When Li7Fe9O16 [P222] is calculated with r2SCAN+U, the splitting of the conduction edge between the spins is 0.04 eV.